Computed values

substitutional nitrogen impurity (N_O) in amorphous InGaZnO4 prepared by melt quenching at 3 K/ps, fourfold O site in the pristine host, with Zn at 1.98 Å and In at 2.15, 2.17 and 2.19 Å by DD-PBE0 (remark: a learned potential made the glass; not checked against measurements, and a related check on crystals missed; one site in one model) => transition level below conduction band (+1/-1) 1.39 eV, transition level above valence band (+1/-1) 2.19 eV